Calculated properties

compound; space group; system; method; E_vac − E_VBM [eV]
ZrS2; -; sheet; hybrid DFT (HSE06); 6.91
ordered Sr₀.₅Ca₀.₅H₂(010) surface; Pmc2₁; film thickness 20.8 Å; HSE06+D3(BJ); 4.50